Simulation summary

- atomic H on H-precovered Mo(321) (13.5 H/nm²), 1.11 nm² surface supercell: rev-vdW-DF2 (remark: this method missed its lab check on clean surfaces) formation energy E_f with respect to gaseous H₂ -0.43 eV, shift in adsorption energy vs. the clean surface (positive if weaker) 0.34 eV
- one F atom replacing one O atom in a-InGaZnO₄ cooled at a rate of 3 K ps⁻¹, EF = EC, μ = ½E(F₂) and ½E(O₂), site with original d(O–Ga) = 1.87 Å, d(O–Zn) = 2.06 Å, d(O–In) = 2.12 Å: HSE06 (relaxed in HSE06) (remark: a learned potential made the glass; not checked against measurements; one site in one model) E^f (q = -1) 0.39 eV
- SiH2SiH2 adsorbed on Si-terminated NbSi2(10-12): optB88-vdW//rev-vdW-DF2 (remark: the same calculation in rev-vdW-DF2 missed its lab check; an adsorbate has partly split) formation energy with SiH₄(g) and H₂(g) as reference states -1.33 eV
- CF₂ on Ir(211): RPBE//rev-vdW-DF2 (remark: the same calculation in rev-vdW-DF2 missed its lab check) formation energy E_f with respect to gaseous HF, CH₄ and H₂ 1.96 eV
- CH₃C(CH₂)C(CH₃)CH₃ on Ru(0001): RPBE//rev-vdW-DF2 (remark: the same calculation in rev-vdW-DF2 missed its lab check) formation energy with CH₄(g) and H₂(g) as reference states 5.91 eV
- CH₃CHOH on Rh(111) with 9.9 preadsorbed CO per nm², 1.01 nm² surface supercell: RPBE//rev-vdW-DF2 (remark: the same calculation in rev-vdW-DF2 missed its lab check on clean surfaces; includes a transfer of charge that depends on the cell, and is probably overstated) formation energy E_f with respect to gaseous CH₄, H₂O and H₂ 2.18 eV
- substitutional N at the O site in amorphous Ga₂O₃, O site, d(Ga–O) = 1.84, 1.84, 1.91 Å in the defect-free cell, EF = E_CBM, chemical potentials from ½N₂ and ½O₂: DD-PBE0 (remark: a learned potential made the glass; not checked against measurements, and a related check on crystals missed; one site in one model; may include the glass's own relaxation) E^f (q = +1) 7.29 eV, E^f (q = -1) 2.16 eV
- O vacancy near the interface of orthorhombic Hf₀.₅Zr₀.₅O₂(100) on amorphous SiO₂, 0.7 Å into the orthorhombic Hf0.5Zr0.5O2 from interface 1, at a site bonded to 1 Hf + 1 Zr, Fermi level at the VBM of orthorhombic Hf0.5Zr0.5O2, against O2 molecules: r2SCAN (remark: one site in one model; not checked against measurements) defect formation energy E_f for q = +2 -1.04 eV, defect formation energy E_f for q = +1 2.54 eV, defect formation energy E_f for q = 0 6.65 eV